First-principles data

a freestanding HfO2 membrane with (010) faces and 6 cation layers, derived from the monoclinic P21/c polymorph (2 × (O → 2 F) per face per cell, cell area 26 Å²) was studied in r2SCAN+rVV10 (remark: not checked against measurements; the k-mesh can miss a band edge), where its ionisation energy (mean of both faces) equals 9.16 eV, its average electron affinity (EA) of the top and bottom surfaces equals 4.43 eV and its calculated band gap Eg (counting any surface states) equals 4.7 eV. an unsupported 2-cation-layer (001) slab cleaved from ferroelectric o-Hf0.5Zr0.5O2 (Pca21) (polar axis along c, alternating Hf and Zr planes, 2 H2O adsorbed on each surface and 1 H⁺ transferred from the positive to the negative surface per 26 Å² cell) was studied in r2SCAN+rVV10 (remark: not checked against measurements; sensitive to the arrangement of H; the k-mesh can miss a band edge), where its ionization energy (IE) of the surface toward which the polarization points equals 6.05 eV, its ionisation potential at the negatively polarised face equals 6.22 eV, its EA of the positively polarized surface equals 1.33 eV, its χ (P⁻ surface) equals 1.50 eV and its calculated band gap Eg (counting any surface states) equals 4.7 eV. an unsupported 6-cation-layer (100) slab cleaved from ferroelectric o-ZrO2 (Pca21) (polar axis ∥ c, 2 O removed and 2 NH put in instead at each surface of a 26 Å² cell) was studied in r2SCAN+rVV10 (remark: the same calculation in HSE06 missed its lab check; sensitive to the arrangement of H; the k-mesh can miss a band edge), where its bulk-referenced ionization potential (average of the two surfaces) equals 5.93 eV.